Simulation summary

Compound  Space group  System  Method  Result
TiAl  P2/m  -  r2SCAN meta-GGA  DOS within ~0.2 eV of E$_{F}$ 0.642 states/eV per atom
SrHfZn$_{2}$  P4/mmm, no. 123  -  DFT-LDA  DOS within ~0.2 eV of E$_{F}$ 0.647 states/eV per atom
CaZrGa$_{2}$Pb$_{2}$  Amm2, no. 38  -  DFT (PBEsol)  DOS within ~0.2 eV of E$_{F}$ 0.552 states/eV per atom
Au$_{3}$CuSn$_{4}$  P2/m, no. 10  uniaxial strain ε = -3% along [001]  PBEsol+D3(BJ)  DOS within ~0.2 eV of E$_{F}$ 0.331 states/eV per atom
Zr2CN  R-3m  +0.5% biaxial strain in the (0001) plane  rev-vdW-DF2  DOS within ~0.2 eV of E$_{F}$ 0.255 states/eV per atom; mean Fermi velocity ⟨v$_{F}$⟩ 8.078 10⁵ m/s
α-Sn  Fd-3m  -1.5% biaxial strain in the (001) plane  r2SCAN+SOC  DOS within ~0.2 eV of E$_{F}$ 0.037 states/eV per atom
Ni$_{5}$AuSn$_{2}$  Amm2, no. 38  uniaxial strain ε = -4.5% along [010]  DFT (PBEsol)  DOS within ~0.2 eV of E$_{F}$ 0.537 states/eV per atom; E(ε) − E(0) 16.75 meV atom⁻¹; uniaxial stress σ (positive in tension) -9.896 GPa
PdAs$_{2}$O$_{6}$  P$\bar{3}$1m, no. 162  -  DFT (PBE)  DOS within ~0.2 eV of E$_{F}$ 0.461 states/eV per atom